Computed values

Calculations on GaBAs₂ [R3m, No. 160] with MACE-MPA-0 (machine-learned potential) (remark: without LO-TO splitting) yield a highest Γ-point phonon frequency of 383 cm^-1.
With HSE06, we obtain for BaGeAs₂O₈ [C2/m, No. 12] ((001)-plane biaxial strain: -0.5%) (remark: without LO-TO splitting) a highest Γ-point phonon frequency of 965 cm^-1.
Calculations on OsO₄ [I-42m, No. 121] (pressure: 2 GPa) with LDA (remark: without LO-TO splitting) yield a highest Γ-point phonon frequency of 1016 cm^-1.
With PBEsol, we obtain for MgP₄O₈ [P-1, No. 2] (remark: without LO-TO splitting) a highest Γ-point phonon frequency of 1063 cm^-1.
Calculations on La2PtTe [R-3m] with HSE06 (remark: without LO-TO splitting) yield a highest Γ-point phonon frequency of 142 cm^-1.
With r2SCAN, we obtain for Al₆P₃SbAs₂ [Cm, No. 8] (in the unit cell of Ga₆P₃SbAs₂) (remark: without LO-TO splitting) a highest Γ-point phonon frequency of 441 cm^-1.
Calculations on CoNi2Ga [P4/mmm] with HSE06 (remark: doubtful; without LO-TO splitting) yield a highest Γ-point phonon frequency of 274 cm^-1.
Calculations on Sc2ZrN3 [P-3m1] with PBEsol (remark: without LO-TO splitting) yield a highest Γ-point phonon frequency of 575 cm^-1.